DFT results

DFT (PBE) gives Cu2AuIn in F-43m an electronic density of states near the Fermi level (within about 0.2 eV) of 0.278 states/eV per atom and an average band velocity magnitude at EF of 12.56 10⁵ m/s.